Computed values

Compound; Case; Theory; Remark; Result
CH3N on the Al/Ni-terminated (110) surface of NiAl; -; RPBE//rev-vdW-DF2; the same calculation in rev-vdW-DF2 missed its lab check; energy of formation from CH4(g), NH3(g) and H2(g) 1.32 eV
amorphous indium gallium zinc oxide (In:Ga:Zn = 5:1:3 in atomic ratio) with interstitial oxygen; at a site where it rests at charge 0 as a peroxide ion, with O bonded to Zn at 2.02 Å, Zn at 2.10 Å, In at 2.23 Å, and O bonded to Zn at 2.00 Å, In at 2.31 Å, Fermi level at the conduction band minimum, against ½O2; HISS; "a learned potential made the glass; not checked against measurements, and a related check on crystals missed; one site in one model"; "energy required to form the defect in charge state 0 0.65 eV; energy required to form the defect in charge state -2 -1.87 eV"
N on O's site in amorphous In-Ga-Zn oxide (In:Ga:Zn = 2:2:1); at an O site originally bonded to In at 2.04 Å, In at 2.06 Å, In at 2.07 Å, Fermi level at the conduction band minimum, against ½N2 and ½O2; HISS; "a learned potential made the glass; not checked against measurements, and a related check on crystals missed; one site in one model"; "energy required to form the defect in charge state +1 6.46 eV; energy required to form the defect in charge state -1 3.57 eV"
SiF adsorbed on Si/Ti-terminated C54-TiSi2(131) (axes a < b < c); -; RPBE//rev-vdW-DF2; "the same calculation in rev-vdW-DF2 missed its lab check; some starts fell apart, so it may be short-lived"; energy of formation from HF(g), SiH4(g) and H2(g) -1.52 eV
F_O in a-Ga2O3; former O site (4 × Ga, originally 1.86, 1.94, 2.05, 2.08 Å), EF at CB edge, vs. 1/2 F2 and 1/2 O2; DD-PBE0; "a learned potential made the glass; not checked against measurements; one site in one model; the ion has left its site, so it's more like an interstitial near a neutral vacancy"; energy required to form the defect in charge state -1 0.00 eV
Ni(CH3C(O)CHC(CH2)O)(acac) adsorbed on Ni/Si-terminated NiSi(111); acac: acetylacetonate; optB88-vdW//rev-vdW-DF2; "the same calculation in rev-vdW-DF2 missed its lab check; close to its periodic image, so may depend on the cell's size"; formation energy w.r.t. Ni(s) + CH4(g) + H2O(g) + H2(g) 7.00 eV
Ta(HI)(NH)I2 adsorbed on N-terminated ε-TaN(10-11); -; rev-vdW-DF2; "this method missed its lab check; some starts fell apart, so it may be short-lived"; formation energy w.r.t. Ta(s) + HI(g) + NH3(g) + H2(g) -6.07 eV
interstitial F in amorphous In-Ga-Zn oxide (In:Ga:Zn = 1:1:2); at a site where it rests at charge -1 as a fluoride ion, with F bonded to Ga at 2.05 Å, In at 2.15 Å, Fermi level at the conduction band minimum, against ½F2; HSE06 (relaxed in HSE06); "a learned potential made the glass; not checked against measurements; one site in one model"; energy required to form the defect in charge state -1 -2.79 eV
HfNBr2 adsorbed on Hf/N-terminated HfN(100); -; r2SCAN+rVV10//rev-vdW-DF2; "the same calculation in rev-vdW-DF2 missed its lab check; the program warned about an electronic state"; formation energy w.r.t. Hf(s) + HBr(g) + NH3(g) + H2(g) -6.15 eV
near-interface V_N, Si3N4 on the polar faces of GaN; 3.9 Å into the GaN from interface 1, the Ga face, (0001), of GaN against Si3N4, at a site bonded to 4 Ga, Fermi level at the VBM of GaN, against N2 molecules; HISS; "one site in one model; not checked against measurements"; "formation energy of the +3 charge state -0.71 eV; formation energy of the +2 charge state 0.19 eV; formation energy of the +1 charge state 1.03 eV; formation energy of the 0 charge state 4.36 eV; formation energy of the -1 charge state 8.00 eV"
cyclo[CCCH2CH2CCHCHCH2] adsorbed on Rh(211); -; rev-vdW-DF2; this method missed its lab check; reaction energy of formation from gaseous CH4 and gaseous H2 6.88 eV
cyclo[C(CH3)CH2CH2CH2CH2] surface species on iridium (211); -; rev-vdW-DF2; this method missed its lab check; reaction energy of formation from gaseous CH4 and gaseous H2 3.22 eV
Ru(acac)2(CO) adsorbed on Ru/Si-terminated CsCl-type RuSi(110); acac: acetylacetonate; rev-vdW-DF2; this method missed its lab check; formation energy w.r.t. Ru(s) + CH4(g) + H2O(g) + H2(g) 11.02 eV
Ru(CH3)F4* on Ru(0001); -; RPBE//rev-vdW-DF2; "the same calculation in rev-vdW-DF2 missed its lab check; some starts fell apart, so it may be short-lived"; formation energy w.r.t. Ru(s) + CH4(g) + HF(g) + H2(g) 1.99 eV
SiH adsorbate on NbSi2(10-12), Si-terminated; -; r2SCAN+rVV10//rev-vdW-DF2; the same calculation in rev-vdW-DF2 missed its lab check; reaction energy of formation from gaseous SiH4 and gaseous H2 -0.78 eV
H interstitial in low-density amorphous InGaZnO4 (4.75 g/cm³); mean over 3 sites with 1 In + 1 Ga + 1 Zn around the hydroxyl's O, Fermi level at the conduction band minimum, against ½H2; hybrid DFT (HSE06); "a learned potential made the glass; not checked against measurements"; energy required to form the defect in charge state +1 -0.43 eV
Rh(C2H4)(CO)2 adsorbed on Al/Rh-terminated RhAl(110); -; RPBE//rev-vdW-DF2; the same calculation in rev-vdW-DF2 missed its lab check; formation energy w.r.t. Rh(s) + CH4(g) + H2O(g) + H2(g) 4.90 eV
interstitial carbon near the interfaces of SiO2 on the polar basal faces of 4H-SiC; 3.3 Å into the amorphous SiO2 from interface 1, the Si face, (0001), of 4H-SiC against SiO2, bonded to 1 O + 1 Si at charge +2, bonded to 1 O + 2 Si at charge -2, Fermi level at the VBM of 4H-SiC, against graphite; HISS; "one site in one model; includes a wider rearrangement of the stack; not checked against measurements"; "formation energy of the +2 charge state 3.41 eV; formation energy of the 0 charge state 4.80 eV; formation energy of the -1 charge state 7.85 eV; formation energy of the -2 charge state 12.32 eV"
Al(N(CH3)2)Cl adsorbed on Al-terminated Al3Ta(110); -; RPBE//rev-vdW-DF2; the same calculation in rev-vdW-DF2 missed its lab check; E_f [Al(s)/CH4(g)/NH3(g)/HCl(g)/H2(g) references] 0.20 eV
+2 charge state of a peroxide created by self-trapping of holes in a-In-Ga-O (In-to-Ga ratio of 1 to 1); on atoms within a few Å of an O site at the VBM, initially bonded to Ga (1.85 Å), In (2.06 Å) and In (2.16 Å), EF at the CBM, relative to the pristine film; HISS; "a learned potential made the glass; not checked against measurements, and a related check on crystals missed; one site in one model"; energy required to form the defect in charge state +2 4.26 eV
SiN(C(CH3)(NCH3))(CH3) adsorbed on Ni-terminated δ-Ni2Si(100) (axes b < a < c); -; rev-vdW-DF2; "this method missed its lab check; the surface itself rearranges"; ΔE_form (ref. CH4(g), NH3(g), SiH4(g), H2(g)) 2.05 eV
CCHCHCHC surface species on ScSi(010) with Sc and Si in the topmost layer (axis lengths c < a < b); -; RPBE//rev-vdW-DF2; the same calculation in rev-vdW-DF2 missed its lab check; reaction energy of formation from gaseous CH4 and gaseous H2 7.37 eV
an interstitial N2 molecule in amorphous In-Zn oxide (In:Zn = 1:3); at a site beside a void where it rests at charge 0 as an N2 molecule, with N bonded to no metal, and N bonded to no metal, Fermi level at the conduction band minimum, against N2 gas; DFT (r2SCAN); "a learned potential made the glass; not checked against measurements; without dispersion; one site in one model"; energy required to form the defect in charge state 0 1.28 eV
Si-terminated MoSi2(10-11) slab (hexagonal bulk structure) with CHCHCHC adsorbed; -; RPBE//rev-vdW-DF2; the same calculation in rev-vdW-DF2 missed its lab check; reaction energy of formation from gaseous CH4 and gaseous H2 5.67 eV
CCCC adsorbate on Al3Ti(110), Al-terminated; -; RPBE//rev-vdW-DF2; the same calculation in rev-vdW-DF2 missed its lab check; reaction energy of formation from gaseous CH4 and gaseous H2 8.37 eV
BN adsorbed on Mo(321); -; optB88-vdW//rev-vdW-DF2; the same calculation in rev-vdW-DF2 missed its lab check; energy of formation from BH3(g), NH3(g) and H2(g) -2.73 eV
single water molecule incorporated molecularly or as two hydroxyl groups in amorphous indium gallium zinc oxide (In:Ga:Zn = 2:1:3); at a site beside a void where it rests at charge 0 as two hydroxyls, with O bonded to Ga at 2.02 Å, In at 2.12 Å, and O bonded to Ga at 1.89 Å, Zn at 2.06 Å, In at 2.43 Å, Fermi level at the conduction band minimum, against water vapour; HSE06 (relaxed in HSE06); "a learned potential made the glass; not checked against measurements, and a related check on crystals missed; without dispersion; one site in one model"; energy required to form the defect in charge state 0 -0.84 eV
N_O in amorphous In-Zn oxide (In:Zn = 1:5); site-averaged, Fermi level at the conduction band minimum (n-type limit), ½N2 and ½O2 references; DD-PBE0; "a learned potential made the glass; not checked against measurements, and a related check on crystals missed"; "energy required to form the defect in charge state +1 5.58 eV; energy required to form the defect in charge state -1 3.76 eV"
interstitial Cl in amorphous In-Ga oxide (In:Ga = 3:1); at a site where it rests at charge -1 as a chloride ion, with Cl bonded to In at 2.54 Å, In at 2.60 Å, Ga at 2.61 Å, In at 2.91 Å, In at 2.96 Å, Fermi level at the conduction band minimum, against ½Cl2; hybrid DFT (HSE06); "a learned potential made the glass; not checked against measurements; one site in one model"; energy required to form the defect in charge state -1 0.08 eV
C2H5 adsorbed on Ni(111); -; RPBE//rev-vdW-DF2; the same calculation in rev-vdW-DF2 missed its lab check; reaction energy of formation from gaseous CH4 and gaseous H2 1.97 eV
SiHCl2 on Si-precovered (16.1 nm⁻²), Si-terminated CoSi2(111); surface cell area 1.12 nm²; optB88-vdW//rev-vdW-DF2; the same calculation in rev-vdW-DF2 missed its lab check on clean surfaces; "energy of formation from HCl(g), SiH4(g) and H2(g) -2.47 eV; ΔE_ads relative to the clean surface (positive = weaker adsorption) 0.19 eV"
AlI2 adsorbed on Cu(111); -; RPBE//rev-vdW-DF2; the same calculation in rev-vdW-DF2 missed its lab check; formation energy E_f with respect to solid aluminum and gaseous HI and H2 -2.47 eV